| Crystal | Symmetry | Theory | Result |
|---|---|---|---|
| orthorhombic BaPtSn4 | #63 | DFT-r2SCAN | plasma frequency 4.30 eV; rms Fermi velocity 6.18 ×10⁵ m/s; resistivity times mean free path 17.8 ×10⁻¹⁶ Ω m²; lowest plasma frequency 4.10 eV; highest plasma frequency 4.40 eV; resistivity times mean free path along best axis 17.0 ×10⁻¹⁶ Ω m² |
| monoclinic Au4Ga2Y3 | #12 | DFT-r2SCAN | mean Bader charge (Y) 1.79 e; mean Bader charge (Au) -1.33 e; mean Bader charge (Ga) -0.04 e |
| orthorhombic AuKS5 | #72 | DFT-r2SCAN | electron density of states mass 2.3 m_e; effective density of conduction states at 300 K 8.6e+19 per cm³; distance to the next conduction band 0.12 eV; hole mass 2.8 m_e; hole density of states mass 2.9 m_e; effective density of valence states at 300 K 1.2e+20 per cm³ |
| monoclinic BiCu2Te3 | #9 | r2SCAN+rVV10 | states at Fermi level with spin-orbit coupling 0.49 per eV per atom |
| monoclinic BaCr4S7 | #14 | DFT-r2SCAN | calculated least direct gap 0.98 eV |
| cubic Ni4PdY | #216 | DFT-r2SCAN | energy of formation -0.31 eV/atom |
| monoclinic Be2Cl6GaK | #15 | r2SCAN+rVV10 | energy of formation -1.63 eV/atom |
| CsPaPuO6 | Imma | DFT-r2SCAN | nearest neighbours (Pu–O) 2.04 Å; nearest neighbours (Pa–O) 2.14 Å; nearest neighbours (Cs–O) 3.42 Å |